formula & symmetry & case & theory & electronic density of states near the Fermi level (within about 0.4 eV) [states/eV per atom] \\
\hline
Ti3Nb3Ir2 & R32 & neutral Ir-on-Ti antisite, 32-atom cell & r²SCAN & 0.756 \\
GaRhRuTa & I-4m2, tetragonal & - & r²SCAN & 0.297 \\